Compound; Symmetry; Theory; Result
triclinic YScTl₂Se₄; P1; DFT (r2SCAN); "mass per unit volume 6.440 g cm⁻³; avg. NN distance rNN 2.898 Å; cell parameter a 8.140 Å; cell length b 9.043 Å; length of lattice vector c 10.76 Å"
GeRuSi; Pnma; DFT (r2SCAN); "mass per unit volume 7.571 g cm⁻³; avg. NN distance rNN 2.453 Å; cell parameter a 5.926 Å; cell length b 4.288 Å; length of lattice vector c 6.966 Å; average of the 16 shortest interatomic distances from the Ge site 3.035 Å"
orthorhombic SrCuSi₂; Cmcm; DFT (r2SCAN); "mass per unit volume 4.495 g cm⁻³; avg. NN distance rNN 2.601 Å; cell parameter a 4.328 Å; cell length b 17.57 Å; length of lattice vector c 4.029 Å; average of the 5 shortest interatomic distances from the Cu site 2.455 Å"
cubic HgPd₂Ag; Fm-3m; DFT (r2SCAN); "mass per unit volume 12.91 g cm⁻³; avg. NN distance rNN 2.792 Å; cell parameter a 6.448 Å; average of the 8 shortest interatomic distances from the Hg site 2.792 Å"